Simulation summary

compound	symmetry	theory	result
TiTaN	P2/m	r2SCAN	formation energy -1.26 eV per atom
Ag2ZnGeTe4	No. 82	r2SCAN+rVV10	crystal density 5.97 g/cm³; energy relative to the most stable decomposition products -2 meV atom⁻¹; atomisation energy per atom 2.93 eV per atom